| compound | method | remark | result |
|---|---|---|---|
| 90.1TiO2–9.9La2O3 glass (mol%) | r2SCAN+rVV10 | a learned potential made the glass; this method failed its lab check; its conductivities tend to be low | k_AF (T = 100 K) 0.477 W/(m·K); k_AF (T = 150 K) 0.695 W/(m·K); k_AF (T = 200 K) 0.856 W/(m·K); k_AF (T = 250 K) 0.971 W/(m·K); k_AF (T = 400 K) 1.16 W/(m·K); k_AF (T = 500 K) 1.21 W/(m·K) |
| Ge15P10Se40Te35 glass | r2SCAN+rVV10 | a learned potential made the glass; this method failed its lab check; its conductivities tend to be low | k_AF (T = 100 K) 0.115 W/(m·K); k_AF (T = 150 K) 0.120 W/(m·K); k_AF (T = 200 K) 0.122 W/(m·K); k_AF (T = 250 K) 0.123 W/(m·K); k_AF (T = 400 K) 0.124 W/(m·K); k_AF (T = 500 K) 0.124 W/(m·K) |
| Si0.94Y0.06O1.09N0.587 glass | r2SCAN+rVV10 | a learned potential made the glass; this method failed its lab check; its conductivities tend to be low | k_AF (T = 100 K) 0.431 W/(m·K); k_AF (T = 150 K) 0.648 W/(m·K); k_AF (T = 200 K) 0.809 W/(m·K); k_AF (T = 250 K) 0.928 W/(m·K); k_AF (T = 400 K) 1.14 W/(m·K); k_AF (T = 500 K) 1.22 W/(m·K) |
| amorphous Hf74Si19Al7 oxide | r2SCAN+rVV10 | a learned potential made the glass; this method failed its lab check; its conductivities tend to be low | k_AF (T = 100 K) 0.351 W/(m·K); k_AF (T = 150 K) 0.479 W/(m·K); k_AF (T = 200 K) 0.578 W/(m·K); k_AF (T = 250 K) 0.652 W/(m·K); k_AF (T = 400 K) 0.776 W/(m·K); k_AF (T = 500 K) 0.817 W/(m·K) |
| amorphous Bi50Pb50 oxide | r2SCAN+rVV10 | a learned potential made the glass; the cells have voids; this method failed its lab check; its conductivities tend to be low | k_AF (T = 600 K) 0.385 W/(m·K) |
| Si0.49Y0.3Al0.21O1.313N0.288 glass | r2SCAN+rVV10 | a learned potential made the glass; this method failed its lab check; its conductivities tend to be low | k_AF (T = 600 K) 1.04 W/(m·K) |
| amorphous Zn58Ga32Si10 oxide | r2SCAN+rVV10 | a learned potential made the glass; this method failed its lab check; its conductivities tend to be low | k_AF (T = 100 K) 0.448 W/(m·K); k_AF (T = 150 K) 0.571 W/(m·K); k_AF (T = 200 K) 0.649 W/(m·K); k_AF (T = 250 K) 0.701 W/(m·K); k_AF (T = 400 K) 0.780 W/(m·K); k_AF (T = 500 K) 0.804 W/(m·K) |
| 54.3HfO2–30.9ZrO2–6.4Lu2O3–8.5TiO2 glass (mol%) | r2SCAN+rVV10 | a learned potential made the glass; this method failed its lab check; its conductivities tend to be low | k_AF (T = 600 K) 1.02 W/(m·K) |
| 75TiO2–13.1Ta2O5–11.9Nb2O5 glass (mol%) | r2SCAN+rVV10 | a learned potential made the glass; this method failed its lab check; its conductivities tend to be low | k_AF (T = 100 K) 0.453 W/(m·K); k_AF (T = 150 K) 0.649 W/(m·K); k_AF (T = 200 K) 0.790 W/(m·K); k_AF (T = 250 K) 0.893 W/(m·K); k_AF (T = 400 K) 1.07 W/(m·K); k_AF (T = 500 K) 1.12 W/(m·K) |
| C35H34Si31 glass (1.958 g/cm3) | r2SCAN+rVV10 | a learned potential made the glass; this method failed its lab check; its conductivities tend to be low | k_AF (T = 100 K) 0.323 W/(m·K); k_AF (T = 150 K) 0.479 W/(m·K); k_AF (T = 200 K) 0.593 W/(m·K); k_AF (T = 250 K) 0.676 W/(m·K); k_AF (T = 400 K) 0.816 W/(m·K); k_AF (T = 500 K) 0.863 W/(m·K) |
| amorphous Ge32Si26Ti22Ta20 oxide | r2SCAN+rVV10 | a learned potential made the glass; this method failed its lab check; its conductivities tend to be low | k_AF (T = 100 K) 0.379 W/(m·K); k_AF (T = 150 K) 0.497 W/(m·K); k_AF (T = 200 K) 0.575 W/(m·K); k_AF (T = 250 K) 0.631 W/(m·K); k_AF (T = 400 K) 0.733 W/(m·K); k_AF (T = 500 K) 0.770 W/(m·K) |
| 67.5HfO2–32.5Ta2O5 glass (mol%) | r2SCAN+rVV10 | a learned potential made the glass; this method failed its lab check; its conductivities tend to be low | k_AF (T = 600 K) 0.909 W/(m·K) |
| B45N40H15 glass (2.411 g/cm3) | r2SCAN+rVV10 | a learned potential made the glass; this method failed its lab check; its conductivities tend to be low | k_AF (T = 100 K) 0.414 W/(m·K); k_AF (T = 150 K) 0.729 W/(m·K); k_AF (T = 200 K) 1.03 W/(m·K); k_AF (T = 250 K) 1.30 W/(m·K); k_AF (T = 400 K) 1.86 W/(m·K); k_AF (T = 500 K) 2.09 W/(m·K) |
| Sb9As7Se84 glass | r2SCAN+rVV10 | a learned potential made the glass; this method failed its lab check; its conductivities tend to be low | k_AF (T = 100 K) 0.125 W/(m·K); k_AF (T = 150 K) 0.131 W/(m·K); k_AF (T = 200 K) 0.133 W/(m·K); k_AF (T = 250 K) 0.134 W/(m·K); k_AF (T = 400 K) 0.135 W/(m·K); k_AF (T = 500 K) 0.136 W/(m·K) |
| amorphous Hf70Al30 oxynitride with 32% N | r2SCAN+rVV10 | a learned potential made the glass; this method failed its lab check; its conductivities tend to be low | k_AF (T = 600 K) 0.980 W/(m·K) |
| 89TiO2–4.7Nb2O5–6.3PbO glass (mol%) | r2SCAN+rVV10 | a learned potential made the glass; this method failed its lab check; its conductivities tend to be low | k_AF (T = 600 K) 1.28 W/(m·K) |
| amorphous Zn74In13W13 oxide | r2SCAN+rVV10 | a learned potential made the glass; this method failed its lab check; its conductivities tend to be low | k_AF (T = 100 K) 0.409 W/(m·K); k_AF (T = 150 K) 0.522 W/(m·K); k_AF (T = 200 K) 0.597 W/(m·K); k_AF (T = 250 K) 0.648 W/(m·K); k_AF (T = 400 K) 0.725 W/(m·K); k_AF (T = 500 K) 0.748 W/(m·K) |
| amorphous Sb8As6Te86 | r2SCAN+rVV10 | a learned potential made the glass; this method failed its lab check; its conductivities tend to be low | k_AF (T = 600 K) 0.145 W/(m·K) |
| Si64C20H8N8 glass (2.580 g/cm3) | r2SCAN+rVV10 | a learned potential made the glass; this method failed its lab check; its conductivities tend to be low | k_AF (T = 600 K) 0.944 W/(m·K) |
| amorphous Hf89Zr11 oxide | r2SCAN+rVV10 | a learned potential made the glass; this method failed its lab check; its conductivities tend to be low | k_AF (T = 100 K) 0.423 W/(m·K); k_AF (T = 150 K) 0.588 W/(m·K); k_AF (T = 200 K) 0.714 W/(m·K); k_AF (T = 250 K) 0.806 W/(m·K); k_AF (T = 400 K) 0.957 W/(m·K); k_AF (T = 500 K) 1.00 W/(m·K) |
| Ge36Sb18Si15Se31 glass | r2SCAN+rVV10 | a learned potential made the glass; this method failed its lab check; its conductivities tend to be low | k_AF (T = 100 K) 0.166 W/(m·K); k_AF (T = 150 K) 0.178 W/(m·K); k_AF (T = 200 K) 0.183 W/(m·K); k_AF (T = 250 K) 0.185 W/(m·K); k_AF (T = 400 K) 0.188 W/(m·K); k_AF (T = 500 K) 0.189 W/(m·K) |
| 43ZnO–40SnO2–17HfO2 glass (mol%) | r2SCAN+rVV10 | a learned potential made the glass; this method failed its lab check; its conductivities tend to be low | k_AF (T = 100 K) 0.441 W/(m·K); k_AF (T = 150 K) 0.586 W/(m·K); k_AF (T = 200 K) 0.688 W/(m·K); k_AF (T = 250 K) 0.760 W/(m·K); k_AF (T = 400 K) 0.871 W/(m·K); k_AF (T = 500 K) 0.905 W/(m·K) |
| amorphous Ta94Ga6 oxide | r2SCAN+rVV10 | a learned potential made the glass; this method failed its lab check; its conductivities tend to be low | k_AF (T = 600 K) 0.766 W/(m·K) |
| 75HfO2–25MgO glass (mol%) | r2SCAN+rVV10 | a learned potential made the glass; this method failed its lab check; its conductivities tend to be low | k_AF (T = 100 K) 0.398 W/(m·K); k_AF (T = 150 K) 0.559 W/(m·K); k_AF (T = 200 K) 0.683 W/(m·K); k_AF (T = 250 K) 0.772 W/(m·K); k_AF (T = 400 K) 0.916 W/(m·K); k_AF (T = 500 K) 0.960 W/(m·K) |
| Hf0.77Si0.23O1.333N0.444 glass | r2SCAN+rVV10 | a learned potential made the glass; this method failed its lab check; its conductivities tend to be low | k_AF (T = 100 K) 0.360 W/(m·K); k_AF (T = 150 K) 0.493 W/(m·K); k_AF (T = 200 K) 0.596 W/(m·K); k_AF (T = 250 K) 0.674 W/(m·K); k_AF (T = 400 K) 0.808 W/(m·K); k_AF (T = 500 K) 0.851 W/(m·K) |
| amorphous Al62Y25Sr13 oxide | r2SCAN+rVV10 | a learned potential made the glass; this method failed its lab check; its conductivities tend to be low | k_AF (T = 100 K) 0.444 W/(m·K); k_AF (T = 150 K) 0.634 W/(m·K); k_AF (T = 200 K) 0.770 W/(m·K); k_AF (T = 250 K) 0.868 W/(m·K); k_AF (T = 400 K) 1.03 W/(m·K); k_AF (T = 500 K) 1.08 W/(m·K) |
| In16Se73S11 glass | r2SCAN+rVV10 | a learned potential made the glass; this method failed its lab check; its conductivities tend to be low | k_AF (T = 100 K) 0.139 W/(m·K); k_AF (T = 150 K) 0.146 W/(m·K); k_AF (T = 200 K) 0.149 W/(m·K); k_AF (T = 250 K) 0.150 W/(m·K); k_AF (T = 400 K) 0.152 W/(m·K); k_AF (T = 500 K) 0.152 W/(m·K) |
| Ge14Te46Se40 glass | r2SCAN+rVV10 | a learned potential made the glass; this method failed its lab check; its conductivities tend to be low | k_AF (T = 100 K) 0.121 W/(m·K); k_AF (T = 150 K) 0.125 W/(m·K); k_AF (T = 200 K) 0.127 W/(m·K); k_AF (T = 250 K) 0.128 W/(m·K); k_AF (T = 400 K) 0.129 W/(m·K); k_AF (T = 500 K) 0.129 W/(m·K) |
| 37.9Al2O3–55.2GeO2–6.9SiO2 glass (mol%) | r2SCAN+rVV10 | a learned potential made the glass; this method failed its lab check; its conductivities tend to be low | k_AF (T = 100 K) 0.449 W/(m·K); k_AF (T = 150 K) 0.653 W/(m·K); k_AF (T = 200 K) 0.801 W/(m·K); k_AF (T = 250 K) 0.909 W/(m·K); k_AF (T = 400 K) 1.09 W/(m·K); k_AF (T = 500 K) 1.15 W/(m·K) |
| B48N44H8 glass (2.924 g/cm3) | r2SCAN+rVV10 | a learned potential made the glass; this method failed its lab check; its conductivities tend to be low | k_AF (T = 600 K) 3.07 W/(m·K) |
| amorphous Zr54Ta27Hf19 oxide | r2SCAN+rVV10 | a learned potential made the glass; this method failed its lab check; its conductivities tend to be low | k_AF (T = 600 K) 1.07 W/(m·K) |
| 50.4Nb2O5–30.1TiO2–19.5PbO glass (mol%) | r2SCAN+rVV10 | a learned potential made the glass; this method failed its lab check; its conductivities tend to be low | k_AF (T = 600 K) 0.852 W/(m·K) |